crystal	symmetry	functional	DOS within ~0.4 eV of E$_{F}$ [states/eV per atom]
tetragonal HfTi$_{2}$N$_{3}$	#139	GGA-PBEsol	0.369